| Formula | System | Theory | Remark | ⁷¹Ga C_Q [MHz] |
|---|---|---|---|---|
| amorphous InGaZnO4 | Ga atom (bonded to 6 O; to 5 O without the defect; 2.63 Å from the defect) at interstitial H (charge -1; as a hydroxyl; nearest metals Zn at 2.5 Å, Ga at 2.6 Å, Ga at 2.6 Å, Zn at 2.7 Å and In at 3.0 Å) | LAK on r2SCAN geometries | such values missed their lab check; a learned potential made the glass; it may ionize in a larger cell; metals trap two of the electrons, and in HSE06 such forms are almost never as stable as charge +1; includes a lasting rearrangement of the glass | 16.7 |